Computed values

| Crystal | Space group | System | Functional | Result |
|---|---|---|---|---|
| ZrSnPt3Se10 | P3m1 | neutral Pt vacancy (site 2 of 3), 45-atom cell | rVV10 | density of states within about 0.4 eV of the Fermi energy 0.359 states/eV per atom |
| Nb$_2$TaZr | P4/mmm | - | optB88-vdW | density of states within about 0.4 eV of the Fermi energy 1.518 states/eV per atom; shear modulus (VRH average) 28.17 GPa; VRH Young's modulus 79.44 GPa; elastic stiffness coefficient c$_{11}$ 205.1 GPa; elastic stiffness coefficient c$_{12}$ 125.0 GPa; elastic stiffness coefficient c$_{13}$ 118.7 GPa |